RPBE run on Zn substituting for Cu at the Σ5 (310)[001] symmetric tilt grain boundary in θ-CuAl2, 1.1 solute atoms per nm² (remark: not checked against measurements; may include another fault beside the boundary; the solute's site lies off the boundary plane) finished: minimum E_seg with respect to an equivalent bulk CuAl2 site (negative if bound) = -0.01 eV